Simulation summary

According to r²SCAN+rVV10, HF adsorbed on chlorinated α-Al2O3(0001), with 5.1 terminal Cl and 5.1 bridging OH per nm² (adsorbed without dissociation, 0.73/nm²) (remark: not checked against measurements) has an E_ads (negative for stable adsorption) of -0.52 eV.
At the r2SCAN level, the H–C complex (Hᵢ–C_As) in ZB gallium arsenide (charge state 0, C_3v symmetry) shows a C–H bond length at the defect (64-site supercell, single k-point) of 1.110 Å and a net spin magnetic moment of 0 μ_B.
At the r²SCAN ΔSCF on HSE06 geometries level, an O atom (bonded to 1 H at 0.96 Å and 1 Si at 1.61 Å with an angle of 120°; 3.3 Å into the amorphous SiO2 from the interface) in a stack of Si(001)–SiO₂ interface model 4 (remark: atoms' shifts narrowly missed their lab check; one small model of the interface) shows an O 1s core-electron binding energy shift (ΔCEBE), with the a-SiO₂ interior average set to zero of 0.11 eV.
At the optB88-vdW//rev-vdW-DF2 level, the reaction Ru(CH2CHCHCH2)(PhEt)* → Ru(CH2CHCHCH2)* + PhEt* on Ru(0001) precovered with 3.8 NH per nm² (1.59 nm² cell, PhEt: ethylbenzene) (remark: the same calculation in rev-vdW-DF2 missed its lab check on clean surfaces' barriers; the top lies below the separated reactants or products) shows an activation energy (Ea) relative to the adsorbed reactant state of -0.03 eV and a transition-state energy relative to the gas-phase reactant of -2.06 eV.
At the rev-vdW-DF2 level, MoO₂(acac)/Mo(111) (acac: acetylacetonate) (remark: this method missed its lab check) shows a formation energy referenced to solid Mo and gas-phase CH₄, H₂O and H₂ of -0.26 eV.
At the transition-state theory on r²SCAN+rVV10 (no better than guessing on published processes) level, the initial uptake of Mo(CO)6 with no inhibitor on TiN(111), with a full layer of F in the places of the next N versus amorphous SiO2 with 4.1 OH per nm² (10 Pa precursor partial pressure) (remark: this method missed its lab check on sticking probabilities; first steps on ideal surfaces, not a film's selectivity; one patch of a glass that a learned potential made; the slab has a lower form; this approach missed its lab check on selectivity; uptake on F-covered TiN may be too low) shows a log10 of the uptake rate on F-covered TiN over that on SiO2 (150 °C) of -7.8, a log10 of the uptake rate on F-covered TiN over that on SiO2 (250 °C) of -6.0 and a log10 of the uptake rate on F-covered TiN over that on SiO2 (350 °C) of -4.8.
According to r²SCAN+rVV10//rev-vdW-DF2, Rh(CH₂CHCH₂)(CO)₂* → Rh(CO)₂* + CH₂CHCH₂* on Rh(111) (remark: the same calculation in rev-vdW-DF2 missed its lab check; DFT didn't follow the whole path; the slab's lower magnetic state isn't used) has an activation energy (Ea) relative to the adsorbed reactant state of 0.50 eV and a transition-state energy relative to the gas-phase reactant of -3.28 eV.
At the r²SCAN+rVV10 level, a surface Si atom (bonded to 3 O, and to O of the adsorbate; 1.0 Å below the adsorbate-free surface's top heavy atom) beside reacted benzaldehyde (inserted into a surface Si-O bond) on amorphous SiO₂ after drying, with 1.4 free OH/nm² and exposed, strained Si centers (surface concentration Γ = 0.69 nm⁻²) (remark: one small patch, and a learned potential made the glass; the surface is metastable, as it has a lower form; other products may be lower) shows a distance from Si to its nearest bonded O neighbour of 1.63 Å, a maximum bond distance r_max(Si–O) of 1.64 Å and a Si(surface)-O(adsorbate) bond distance of 1.63 Å.